1. YAgSn2Se4 (P2/m), holes: HSE06 + spin-orbit coupling thermopower at room temperature for a doping level of 1e+18 cm⁻³ 525 uV/K, thermopower at room temperature for a doping level of 1e+19 cm⁻³ 330 uV/K, thermopower at room temperature for a doping level of 1e+20 cm⁻³ 157 uV/K, thermopower at room temperature for a doping level of 1e+21 cm⁻³ 41 uV/K
2. pyrite-type NiAs₂ (Pa3̄, No. 205): HSE06 + spin-orbit coupling Seebeck coefficient α at room temperature without doping 32 uV/K, Seebeck coefficient α at 600 K without doping 49 uV/K, Seebeck coefficient α at 900 K without doping 53 uV/K
3. Au2 Ba1 S4 Sn1 (C222₁, No. 20): r²SCAN and r²SCAN+rVV10 (remark: signs depend on the cell's orientation) clamped-ion electro-optic coefficient r63 -1.13 pm/V, clamped-ion electro-optic coefficient r41 -1.31 pm/V, clamped-ion electro-optic coefficient r52 -0.96 pm/V
4. C₅H₁₂ClNO₂ (P2₁, No. 4): r²SCAN+rVV10 (remark: without LO-TO splitting) highest Γ-point phonon frequency 3264 cm^-1